Calculated properties

Task: estimate the HSE06 result for a Pd interstitial defect in zinc-blende CdTe [#216] (remark: a lower state may be missing; spin-orbit coupling matters here, and is left out; less sure for a partly filled d or f shell; this method missed its lab check).
Answer: transition level above valence band (+1/0) 0.24 eV and transition level below conduction band (+1/0) 1.34 eV

Task: estimate the rev-vdW-DF2 result for the splitting of surface-bound MoOCl into surface-bound MoO and one chlorine adatom on the molybdenum/silicon-terminated (110) face of tetragonal MoSi₂.
Answer: Mo-Cl distance in the transition state (breaking bond) 4.53 Å, magnitude of the transition state's imaginary frequency (rigid slab) 62 cm-1, net Bader charge on the adsorbate in the transition state -1.17 e and zero-point correction to the forward barrier -0.02 eV

Task: estimate the PBEsol result for the band of the O-H stretch of hydrogen-bonded OH bonded to two Al (the higher in wavenumber of 2 such; 3 modes per cell) at the reacting site after the step O-H* + Si(nPr)Cl3 → O-Si(nPr)Cl2* + HCl on surface-hydroxylated α-Al₂O₃(0001) with bridge-bonded OH at an areal density of 15.3 nm⁻² (1.4 nm² cell) (remark: the product may have lower forms).
Answer: mean length of the stretching bonds 0.976 Å

Q: What does DD-PBE0 on HSE06 geometries give for a pair made of B-site Mg and antisite N on the B sublattice in h-BN (at the measured lattice, charge 0, spin 1/2, about C1 symmetry, nucleus: N with 3 B at 1.43 to 1.44 Å, 2.87 Å from the atom with the most spin)?
A: The isotropic ¹⁴N hyperfine coupling a is 1.25 MHz, the axial ¹⁴N hyperfine coupling b (A∥ = a + 2b) is 1.81 MHz, the quadrupole coupling eQVzz/h of ¹⁴N is -0.28 MHz and the net spin on the atom (in its Voronoi cell) is 0.033 electrons.

Q: What does r2SCAN give for O on C's site next to Sn on C's site in C [Fd-3m] (charge -1, C1 symmetry, local vibrational mode: the only one, mainly a stretch of C-O)?
A: The share of the mode's kinetic energy (on a C 1.29 Å from the defect's O) is 0.50, the share of the mode's kinetic energy (on the defect's O) is 0.41 and the angle of the motion from a ⟨111⟩ direction (for the defect's O) is 4 degrees.

Q: What does binary-encounter-Bethe (BEB) theory on G0W0 levels//ωB97X-D3(BJ) give for gaseous SiF2(SH) (name: difluoro(sulfanyl)silicon) (remark: not checked against measurements)?
A: The total electron-impact ionization cross section at 10 eV is 0.0424 Å², the total electron-impact ionization cross section at 12 eV is 0.341 Å², the total electron-impact ionization cross section at 15 eV is 1.07 Å², the total electron-impact ionization cross section at 20 eV is 2.76 Å², the total electron-impact ionization cross section at 30 eV is 5.54 Å² and the total electron-impact ionization cross section at 50 eV is 7.95 Å².

Q: What does HSE06 on r2SCAN geometries give for an isolated Ag atom dissolved in a-SiOₓ of composition x = 1.5 (charge +1, Fermi level at mid-gap, mean over cells' lowest sites) (remark: not checked against measurements; the glass is a bond-switching model)?
A: The solution energy (against a free Ag atom) is -0.11 eV.

Q: What does PBE0-D3(BJ)/SMD//B3LYP-D4 give for Si nitride Si-N bond cleavage by HF₂⁻ (SiF₃-N(SiH₃)₂ cluster, aqueous phase) (1 further explicit water, etchant at 1 mol/L, associative path) (remark: this method missed its lab check; no saddle was found, so a constrained structure stands in for it; in ωB97M-V/SMD it lies below a neighboring minimum, so is no barrier from that side; with so few waters the separated reactants lie too high, so the etchant seems too reactive)?
A: The Gibbs energy of the first transition state relative to the separated reactants (Si-F forms, 25 °C) is 35.7 kJ/mol.

Task: estimate the RPBE on r2SCAN geometries result for vacancy-mediated migration of Fe in Mo₃Si [#223] (on Mo's site, paired with a vacancy of Mo) (remark: not checked against measurements).
Answer: solute-vacancy binding energy (positive if they attract) 0.14 eV

Q: What does r2SCAN give for Al on Y's site next to Hf on Y's site in cubic Y2O3 [Ia-3] (in its lowest form at each charge) (remark: the supercell may bias an open shell's anisotropy; unreliable, as a carrier is only weakly bound; not checked against measurements)?
A: The lowest principal value of the elastic dipole (positive if it expands the crystal) (charge 0) is -22.2 eV, the middle principal value of the elastic dipole (positive if it expands the crystal) (charge 0) is -9.5 eV and the highest principal value of the elastic dipole (positive if it expands the crystal) (charge 0) is -7.4 eV.

Task: estimate the HSE06 result for an interstitial O2 molecule in amorphous InGaZnO4 of low density (5.53 g/cm³) (remark: a learned potential made the glass; not checked against measurements; it may sooner change its charge at most sites; a lower hop is often missed; one hop doesn't show how mobile it is).
Answer: standard deviation over sites beside voids of the lowest single-hop barrier (charge 0, O2 moves to another place) 0.98 eV

Q: What does DD-PBE0 on HSE06 geometries give for Ga-site Pt in zinc-blende GaAs (charge +1, spin 1, about Cs symmetry, nucleus: As with 1 Pt at 2.43 Å and 3 Ga at 2.46 to 2.50 Å, 2.43 Å from the atom with the most spin, mean of 2 alike) (remark: the ground state is unsure; sensitive to the k-mesh)?
A: The quadrupole coupling eQVzz/h of ⁷⁵As is 41.4 MHz and the net spin on the atom (in its Voronoi cell) is 0.176 electrons.

Q: What does HSE06 on r2SCAN+rVV10 geometries give for perovskite BaTiO3 with 1 Sc for Ti and 1 Nb for Ti in 8 formula units (lowest arrangement found, stress-free, space group Cm) (remark: not checked against measurements)?
A: The computed band gap is 3.5 eV.

Q: What does ωB97M-V//ωB97X-D3(BJ) give for gaseous Cr(CO)4(NCMe) (name: (acetonitrile)tetracarbonylchromium) (remark: not checked against measurements)?
A: The anion vertical detachment energy (the anion is rearranged) is 1.74 eV.

Task: estimate the r2SCAN-D4//ωB97X-D3(BJ) result for the gas-phase insertion MoHCp(CO)3 + SiCl2 → Mo(SiHCl2)Cp(CO)3 (remark: the same calculation in ωB97M-V missed its lab check on transition metals' reaction enthalpies).
Answer: reaction enthalpy at 298 K -208.7 kJ/mol

Q: What does transition-state theory on ωB97M(2)//ωB97M-V give for the gas-phase reaction La(OMe)3 + NH3 → La(NH2)(OMe)2 + MeOH (remark: not checked against measurements; the saddle lies below the separated products; the reactants first form a complex; the barrier from the reactants' complex may be much higher)?
A: The log10 of the rate per molecule in s⁻¹ under 100 Pa of the co-reactant (200 °C) is -1.7, the log10 of the rate per molecule in s⁻¹ under 100 Pa of the co-reactant (300 °C) is 0.0 and the log10 of the rate per molecule in s⁻¹ under 100 Pa of the co-reactant (400 °C) is 1.2.